Simulation summary

At the HSE06 hybrid DFT level, the N$_\text{Ge}$ defect in Ge shows a net magnetic moment of the defect with charge +1 of 0 μB, a net magnetic moment of the defect with charge 0 of 1 μB and a net magnetic moment of the defect with charge -1 of 0 μB.

According to r2SCAN with HSE06 band edges, the W$_\text{Nb}$ defect in CuNbS$_{3}$ (Pnma, #62) (in the growth that favours it most) (remark: further charges may be stable) has a formation energy with the Fermi level at midgap of 0.59 eV.

According to r2SCAN meta-GGA, Y$_{2}$PdAu (10$\bar{1}$) (P2$_{1}$/m, #11) (terminated by Pd over Y) has a vacuum work function of 3.19 eV.

According to HSE06 hybrid DFT, HfTi$_{2}$Pd$_{4}$Sb$_{4}$ (101) (I$\bar{4}$2m, #121) (terminated by Pd over TiSb, from the bulk band edges) has an EA of 3.56 eV.

According to r2SCAN meta-GGA, SrCaPd$_{2}$Sn$_{4}$ (100) (Amm2, #38) (terminated by a half-occupied layer of Sn over Sn and CaPd) has a vacuum work function of 4.48 eV.

According to r2SCAN meta-GGA, the (100) surface plane of La3GaOS5 (Pnma, No. 62) (top layer S, then Ga) has an occupied surface-state energy referenced to the valence band top of 0.52 eV, an offset of the empty surface band minimum below the bulk CBM of 0.60 eV and a half the trace of the surface stress tensor (tensile positive) of 0.7 N/m.

At the HSE06 hybrid DFT level, BaFe$_{2}$(SeO$_{3}$)$_{4}$ (001) (P2/c, #13) (terminated by O (out of SeO) over a half-occupied layer of Ba, Se (out of SeO) and O, from the bulk band edges) shows an ionization energy of 7.28 eV.

According to r2SCAN meta-GGA, CrSi (110) (P2$_{1}$3, #198) (terminated by a half-occupied layer of Si over Si and CrSi and, on the other side, terminated by a half-occupied layer of Si over CrSi) has an averaged surface energy E$_{surf}$ of 2.03 J m⁻² and a mean direction-averaged surface stress (tensile positive) of 0.0 N/m.